According to DD-r²SCAN, the (F$_{\mathrm{N}}$ + As$_{\mathrm{N}}$) complex in wurtzite GaN (total magnetization (μB): 1 for q = +1, 0 for q = 0) (remark: one charge is never the lowest (negative U); such barriers missed their lab check, and real ones can be far lower) has a classical activation energy for electron capture at charge +1, from the CC diagram of 0.04 eV, a Marcus barrier for electron capture in charge state +1 of 0.05 eV and a ΔE$_b$ for h⁺ capture (Marcus), initial charge state 0 of 0.32 eV.

At the r²SCAN level, the (Sb$_{\mathrm{Si}}$ + C$_{\mathrm{Si}}$) complex in Si-I (total magnetization (μB): 1 for q = 0, 0 for q = -1) (remark: one charge would lose its carrier to a band; such barriers missed their lab check, and real ones can be far lower) shows a classical activation energy for electron capture at charge 0, from the CC diagram of 0.08 eV.

According to HSE06, Fe$_{\mathrm{Ti}}$ in anatase TiO$_2$ [I4$_1$/amd] (total magnetization (μB): 3 for q = +1, 4 for q = 0) (remark: the same atoms are lower as another defect; the host also self-traps holes; such barriers missed their lab check, and real ones can be far lower) has a classical barrier for hole capture at charge state 0 (configuration-coordinate diagram) of 0.00 eV and a ΔE$_b$ for h⁺ capture (Marcus), initial charge state 0 of 0.00 eV.

According to r²SCAN, Hf on In's site next to a vacancy of O in bixbyite In2O3 [Ia-3] (on the In site with 6 O neighbours at a mean 2.19 Å, net spin 0 μB at charge +3 and 1 μB at charge +2) (remark: the pair isn't bound at some charges; the host also self-traps holes; such barriers missed their lab check, and real ones can be far lower) has a classical barrier for hole capture at charge state +2 (configuration-coordinate diagram) of 0.22 eV.

According to DD-r²SCAN, vanadium at the Y position in cubic Y$_2$O$_3$ (Y site with 6 O ligands, mean bond length 2.28 Å, net spin moment 1 μB when the charge is +3 and 0 μB when it is +2) (remark: the host also self-traps holes; such barriers missed their lab check, and real ones can be far lower) has a classical barrier for hole capture at charge state +2 (configuration-coordinate diagram) of 0.02 eV and a ΔE$_b$ for h⁺ capture (Marcus), initial charge state +2 of 0.02 eV.

According to HISS, Ag$_{\mathrm{Si}}$ in 3C-SiC [F-43m] (total magnetization (μB): 2 for q = +1, 3 for q = 0) (remark: such barriers missed their lab check, and real ones can be far lower) has a classical barrier for hole capture at charge state 0 (configuration-coordinate diagram) of 0.11 eV and a ΔE$_b$ for h⁺ capture (Marcus), initial charge state 0 of 0.09 eV.

According to r²SCAN, S$_{\mathrm{O}}$ in β-Ga$_2$O$_3$ [C2/m] (O site with 3 Ga ligands, mean bond length 1.91 Å, net spin moment 1 μB when the charge is +1 and 0 μB when it is 0) (remark: one charge is never the lowest (negative U); such barriers missed their lab check, and real ones can be far lower) has a classical activation energy for electron capture at charge +1, from the CC diagram of 0.82 eV.

According to r²SCAN, Ag$_{\mathrm{Ga}}$ in 3C-GaP (total magnetization (μB): 3 for q = +1, 2 for q = 0) (remark: the spin is unsure; a lower electronic state was found; one charge would lose its carrier to a band; such barriers missed their lab check, and real ones can be far lower) has a classical barrier for hole capture at charge state 0 (configuration-coordinate diagram) of 0.09 eV and a ΔE$_b$ for h⁺ capture (Marcus), initial charge state 0 of 0.09 eV.

At the r²SCAN level, Ni$_{\mathrm{Zr}}$ in monoclinic ZrO$_2$ [P2$_1$/c] (total magnetization (μB): 1 for q = -1, 2 for q = -2) (remark: such barriers missed their lab check, and real ones can be far lower) shows a classical activation energy for electron capture at charge -1, from the CC diagram of 0.84 eV and a Marcus barrier for electron capture in charge state -1 of 0.98 eV.

At the DD-r²SCAN level, P on O's site in wurtzite ZnO [P63mc] (net spin 0 μB at charge +5 and 1 μB at charge +4, in a metastable form at charge +5) (remark: it has rearranged away from the named sites; the same atoms are lower as another defect; one charge is never the lowest (negative U); an unsure charge correction; from an extrapolated curve; such barriers missed their lab check, and real ones can be far lower) shows a classical activation energy for electron capture at charge +5, from the CC diagram of 0.06 eV, a Marcus barrier for electron capture in charge state +5 of 0.04 eV and a ΔE$_b$ for h⁺ capture (Marcus), initial charge state +4 of 0.04 eV.

According to HISS, the (V$_{\mathrm{O}}$ + Mg$_{\mathrm{Hf}}$) complex in monoclinic HfO$_2$ (O site with Hf coordination number 4 and average bond distance 2.20 Å, supercell moment 1 μB for charge -1, 0 μB for charge -2, metastable atomic arrangement for charge -1) (remark: such barriers missed their lab check, and real ones can be far lower) has a classical activation energy for electron capture at charge -1, from the CC diagram of 0.07 eV and a Marcus barrier for electron capture in charge state -1 of 0.06 eV.

At the HSE06 level, C on Si's site next to a vacancy of O in alpha-quartz SiO2 [P3221] (net spin 1 μB at charge +1 and 0 μB at charge 0, in a metastable form at charge 0) (remark: one charge is never the lowest (negative U); one vibration describes it poorly; such barriers missed their lab check, and real ones can be far lower) shows a classical barrier for hole capture at charge state 0 (configuration-coordinate diagram) of 0.00 eV and a ΔE$_b$ for h⁺ capture (Marcus), initial charge state 0 of 0.00 eV.